Compound, Symmetry, Case, Method, Remark, Result
MgAl2TiO6, R3, "antisite titanium on the aluminum sublattice (Ti(Al)), site 3a: 0 0 0.21", r²SCAN with HSE06 band edges, -, transition level above valence band (+1/0) 4.14 eV; transition level below conduction band (+1/0) 1.10 eV; transition level above valence band (0/-1) 4.49 eV; transition level below conduction band (0/-1) 0.75 eV
Sr3YMg4, P4/mmm, "(001)-oriented surface, terminated by Mg over Sr, Mg and Y", r²SCAN, -, work function 3.34 eV
sapphire (alumina), -, carbon incorporated on the aluminum sublattice next to lanthanum incorporated on the aluminum sublattice (C(Al)–La(Al)), HSE, C_Al–La_Al(-4) has rearranged away from the named sites; the host may rearrange around C_Al–La_Al(-4); C_Al–La_Al(-4) may not be converged, net spin moment (charge -4) 1 μB
Ba3Ga2ZrO8, P-3m1, "(10-10)-oriented surface, terminated by BaGaO2 over 2 O", r²SCAN, -, empty surface states below conduction bottom 0.47 eV; tensile surface stress averaged over directions 2.2 N/m
K2AgSb, Cmcm, "nickel incorporated on the silver sublattice (Ni(Ag)), growth conditions giving the lowest defect formation energy", r²SCAN+rVV10 with HSE06 band edges, -, formation energy with Fermi level in mid gap 0.86 eV
LaYCu2O2Te2, P4mm, "paired La-on-Y and Y-on-La antisites, charge: 0", r²SCAN, -, energy to exchange two nearby atoms -0.23 eV
Tb2Ni2In, Cmmm, "(110)-oriented surface, terminated by Tb over Ni", r²SCAN, -, tensile surface stress averaged over directions 1.5 N/m
ordered GeTe0.8S0.2, Imm2, sulfur vacancy (V(S)), HSE, further charges may be stable, transition level above valence band (0/-1) 0.00 eV; transition level below conduction band (0/-1) 0.55 eV; transition level above valence band (-1/-2) 0.00 eV; transition level below conduction band (-1/-2) 0.55 eV
AgHg2GaS4, I-42m, "mercury vacancy (V(Hg)), growth conditions giving the lowest defect formation energy", r²SCAN with HSE06 band edges, further charges may be stable, formation energy with Fermi level in mid gap 1.51 eV
Sr2ZnBiP, P21/m, "(100)-oriented surface, terminated by P over Sr", r²SCAN+rVV10, -, outer atoms move out from slab middle (P) 0.12 Å
SrBiO3, C2/c, "chlorine incorporated on the oxygen sublattice (Cl(O)), Wyck. 8f, x/a = 0.08, y/b = 0.23, z/c = 0.06", r²SCAN with HSE06 band edges, further charges may be stable, transition level above valence band (+1/-1) 1.10 eV; transition level below conduction band (+1/-1) 0.28 eV
La2PdPtZn4, Amm2, "(100) surface, ending in Zn over LaPd", r²SCAN, -, work function 3.98 eV